Calculated properties

When Ir3Os (space group Pm-3m, #221) is calculated with r2SCAN, the spin polarization of the current (negative for minority spin) is 0.00 %, the ω_p,min over all directions is 9.44 eV, the max. eigenvalue of the ω_p tensor is 9.44 eV, the ρ_0λ is 4.4 10⁻¹⁶ Ω m², the ρ × λ (best axis) is 4.4 10⁻¹⁶ Ω m² and the ρλ along the worst axis is 4.4 10⁻¹⁶ Ω m².
We ran Boltzmann equation in the hybrid HSE06, with Mo's mass set to 184 on YMoN3 (space group C2/c) (temperature: 300, mass of: Mo, mass: 184.0) and found that its κ_C/(κ_P + κ_C) at T = 300 K (phonon BTE, HSE06, mass substitution on one element) is 4.72 %, its proportion of heat-carrying phonon scattering due to 4-phonon interactions at 300 K (Peierls-Boltzmann equation, HSE06 hybrid functional, one element assigned a different mass) is 3.6 %, its phonon mean free path at 50% cumulative lattice thermal conductivity at 300 K (BTE, HSE06, one element's mass changed) is 43.5 nm, its κ_L along a at 300 K (HSE06 BTE, one element's mass changed) is 6.20 W m⁻¹ K⁻¹, its κ_ph,b (300 K, HSE06 BTE, modified mass for one atomic species) is 5.02 W m⁻¹ K⁻¹ and its c-axis lattice thermal conductivity κ_l at T = 300 K from Boltzmann transport with the HSE06 hybrid functional and a modified mass for one element is 9.47 W m⁻¹ K⁻¹.